Ce2SnPbO6 (space group R3) was studied in DFT (PBEsol), where its volume equals 16.2 Å³ per atom.
Within DFT (PBEsol), ordered Cs0.25Rb0.75H (space group Pm-3m, No. 221) (+1.5% uniaxial strain parallel to [110]) is found to have a volume of 27.7 Å³ per atom.
NbHfO4 (space group Pmmn, No. 59) was studied in DFT (PBE), where its volume equals 11.1 Å³ per atom.
ZrPI (space group P3m1) was studied in PET-MAD-S 1.6+D3(BJ) (machine-learned potential), where its volume equals 27.7 Å³ per atom.